AuIn in P63/mmc, (10-10) slab, film 11.2 angstroms in thickness by PBEsol → work function 4.05 eV
Ag4Al3 in C2/m, (1 1 0) slab, film 8.3 angstroms in thickness by optB86b-vdW → work function 4.40 eV
Mg2AuAg in Fm-3m, (1 1 0) slab, film 13.8 angstroms in thickness by PBEsol → work function 4.09 eV
Au3Cu in R-3m, (11-20) surface, 7.1 Å film by HSE06 → work function 4.77 eV